We ran r²SCAN+rVV10 on Zn2TaNb3Ge4Sb2 (space group I4mm) and found that its density of states within about 0.4 eV of the Fermi energy is 0.540 states/eV per atom. When K2AuMnCl6 (space group P-3m1) is calculated with DFT (PBE), the density of states within about 0.2 eV of the Fermi energy is 0.466 states/eV per atom, the spin polarization P close to the Fermi level is 73.97 % and the highest spin moment of any atom is 3.905 Bohr magnetons. We ran PET-OMat-S (machine-learned potential) on V3As2Se3 (space group P-62m) (strained +3% in shear between [0001] and [1-100]) (remark: not the ground state) and found that its E(ε) − E(0) is 0.660 meV per atom and its stress in shear is 0.479 GPa. When a sheet of ordered TiTe1.5S0.5 is calculated with DFT (PBEsol), the density of states within about 0.2 eV of the Fermi energy is 0.630 states/eV per atom.